crystal & space group & method & net moment [μB/atom] \\
\hline
LiPbF$_3$ & R3c & DFT-PBE & 0.00 \\
K$_2$Hf$_2$As$_2$O & I4/mmm & DFT-r2SCAN & 0.12 \\